DFT results

diamond cubic Si (Fd-3m), pair made of a gold substitutional and the carbon interstitial (Au_Si–Cᵢ), q = -2, S = 1/2, approximate Cs symmetry by r²SCAN on HSE06 geometries (remark: another electronic state than HSE06's) → net spin on all the Au atoms 0.10 electrons, net spin on all the C atoms 0.16 electrons, net spin on all the Si atoms 0.74 electrons